DFT results

| compound | space group | system | theory | remark | result |
|---|---|---|---|---|---|
| clean α-Al2O3(0001) | - | reaction AlCl3* + pyridine(g) → AlCl3(py)* (py = pyridine) at a top Al atom (originally bonded to 3 O), 1.37 nm² supercell | rev-vdW-DF2//r2SCAN+rVV10 | not checked against measurements; a state may be metastable | ΔE_uptake of the ligand 1.10 eV |
| (Al, N)-codoped rock-salt MgO (2 Al replacing Mg, 2 N replacing O, 16 formula units) | - | lowest arrangement found, stress-free, space group Fmmm, pseudocubic axes a ≤ b ≤ c | r2SCAN+rVV10 | not checked against measurements | a-axis lattice constant 4.175 Å; length of lattice vector b 4.175 Å; lattice parameter c 4.176 Å; Vf.u. 18.19 Å^3; maximum lattice angle deviation from 90° 0.2 degrees |
| oxygen-vacancy–selenium complex near the interface of an amorphous SiO2 film on amorphous InGaZnO4 | - | in the amorphous InGaZnO4, 1.3 Å away from interface 1 | TASK | one site in one model; includes a wider rearrangement of the stack; the same calculation in HSE06 missed its lab check | +2/0 trap level above the valence band edge of amorphous InGaZnO4 1.03 eV |
| CdTe | - | Pd_{Cd}, N↑ − N↓ equivalent to 3 μB at q = +1 and 2 μB at q = 0 | r2SCAN | this method missed its lab check | (+/0) charge transition level above the VBM 0.12 eV; (+/0) charge transition level below the CBM 1.06 eV |
| bare GaAs(110) | - | intact adsorbed AlMe3, coverage 0.74 per nm² | r2SCAN on r2SCAN+rVV10 geometries | - | change in vacuum level on adsorption (after minus before) -0.25 eV |
| the gas-phase dissociation MoF5(hmds) → MoF5 + hmds | - | hmds: bis(trimethylsilyl)amido | PBE0-D3(BJ)//ωB97X-D3(BJ) | not checked against measurements | dissociation energy at 0 K 2.36 eV |
| Ru(tmm)(CO)3 adsorbed on Ru(0001) precovered with 7.5 CO per nm² | - | 1.59 nm² cell, tmm: trimethylenemethane | RPBE//rev-vdW-DF2 | the same calculation in rev-vdW-DF2 missed its lab check on clean surfaces | binding energy to the surface (negative if bound) 1.39 eV |
| a parallel bilayer of MoSi2N4 sliding from AbBcBbA BcCaCcB to AbBcBbA CaAbAaC stacking | - | at +4% biaxial strain, sites lettered from the bottom, anions in capitals | LDA | not checked against measurements | a (fixed at the monolayer value for the given strain) 2.994 Å; change in the potential step ΔV = V(vacuum above) − V(vacuum below) -452.3 mV; half the magnitude of the change in 2D out-of-plane polarization on switching 2.002 pC/m; energy barrier for interlayer sliding 15.01 meV per unit cell; area-normalized sliding barrier 1.934 meV/Å²; ideal interlayer shear strength 565 MPa |
| V_Si near the interface of HfO2/SiO2 on Si(110) | - | 0.6 Å into the Si from interface 4, the lower (110) face of Si against SiO2, at a site bonded to 1 O + 3 Si | HSE06 | one site in one model; one charge is only metastable; the defect moves or rebonds away from this site; includes a wider rearrangement of the stack; not converged with the cell's size; this method missed its lab check; includes rebonding | configuration coordinate displacement ΔQ for the 0/-2 transition 24.5 amu^½ Å |
| amorphous oxide with a metal composition of In:Ga:Zn = 3:1:2 | - | Zn atom (bonded to 5 O; to 4 O without the defect; 2.78 Å from the defect) at interstitial H (charge -1; as a hydroxyl; nearest metals Ga at 2.6 Å, In at 2.7 Å, In at 2.7 Å, Zn at 2.8 Å and Zn at 2.8 Å) | r2SCAN | such values missed their lab check; a learned potential made the glass; metals trap two of the electrons, and in HSE06 such forms are almost never as stable as charge +1; includes a lasting rearrangement of the glass | electric quadrupole interaction constant C_Q(⁶⁷Zn) 10.6 MHz; asymmetry parameter of the nuclear quadrupole interaction 0.83 |
| wurtzite BeO doped with 8.33% Mg on the cation sites | - | fully relaxed, one Be44Mg4O48 SQS, uniform switching through the layered hexagonal (P6_3/mmc) structure | r2SCAN | not checked against measurements | energy barrier for polarization reversal 252.4 meV per formula unit; E_reversed − E_initial (dopants fixed in place) 0.3 meV per formula unit |
| perovskite SrZrO3 with 1 La for Sr and 1 K for Sr in 8 formula units | - | lowest arrangement found, stress-free, space group Pm, pseudocubic axes a ≤ b ≤ c | PBEsol | not checked against measurements | a-axis lattice constant 4.087 Å; length of lattice vector b 4.088 Å; lattice parameter c 4.099 Å; Vf.u. 68.47 Å^3; mean metal–anion–metal bridging angle between octahedra 155.5 degrees; maximum lattice angle deviation from 90° 0.5 degrees |
| fluorine adatom on aluminum (100) | - | - | r2SCAN+rVV10 | not checked against measurements | E_ads (vs. isolated atom, negative = bound) -5.245 eV |
| orthorhombic Sb2S3 | - | Ge_{Sb}, 4c Wyckoff site, 5 S neighbors, mean distance 2.70 Å | DD-RSH-CAM | this method missed its lab check | (+/−) charge transition level above the VBM 0.74 eV; (+/−) charge transition level below the CBM 1.07 eV |
| HI adsorbed on the Pt (111) facet | - | - | rev-vdW-DF2 | some starts fell apart, so it may be short-lived | shortest I-Pt distance (adsorbate I, surface Pt) 2.67 Å; r(I–H) within the adsorbate 1.65 Å |
| alpha-quartz SiO2 | P3221 | S on O's site next to Zr on Si's site, charge -1, spin 1/2, about C1 symmetry, nucleus: Zr with 3 O at 1.97 to 2.00 Å and 1 S at 2.47 Å, part of the defect and with the most spin | r2SCAN on HSE06 geometries | - | net spin within the atom's Voronoi cell 0.618 electrons |